compound & symmetry & theory & result \\
\hline
Au5HgSi & P4/mmm & r2SCAN & rms Fermi velocity 10.68 10⁵ m/s; a-axis plasma energy ħω_p 7.16 eV; b-axis plasma energy ħω_p 7.16 eV; c-axis plasma frequency 7.22 eV \\
Cd$_{2}$Sn$_{2}$Sb$_{3}$ & #166 & r2SCAN & rms Fermi velocity 6.36 10⁵ m/s; a-axis plasma energy ħω_p 3.99 eV; b-axis plasma energy ħω_p 3.99 eV; c-axis plasma frequency 2.94 eV \\
Y$_{3}$Te$_{4}$ & #166 & r2SCAN & rms Fermi velocity 5.56 10⁵ m/s; a-axis plasma energy ħω_p 3.03 eV; b-axis plasma energy ħω_p 3.03 eV; c-axis plasma frequency 0.79 eV \\
Zr$_{2}$CN & #123 & r2SCAN & rms Fermi velocity 8.79 10⁵ m/s; a-axis plasma energy ħω_p 6.02 eV; b-axis plasma energy ħω_p 6.02 eV; c-axis plasma frequency 6.44 eV \\
PaRhGe & #62 & r2SCAN & rms Fermi velocity 1.83 10⁵ m/s \\
Cu3Ga3Al & P-3m1 & r2SCAN & rms Fermi velocity 9.81 10⁵ m/s; a-axis plasma energy ħω_p 7.29 eV; b-axis plasma energy ħω_p 7.29 eV; c-axis plasma frequency 5.48 eV \\
Ba$_{2}$HgSbO$_{6}$ & #225 & r2SCAN & rms Fermi velocity 4.05 10⁵ m/s; a-axis plasma energy ħω_p 2.82 eV; b-axis plasma energy ħω_p 2.82 eV; c-axis plasma frequency 2.82 eV \\
YTiN$_{2}$ & #166 & r2SCAN & rms Fermi velocity 6.24 10⁵ m/s; a-axis plasma energy ħω_p 5.12 eV; b-axis plasma energy ħω_p 5.12 eV; c-axis plasma frequency 5.64 eV \\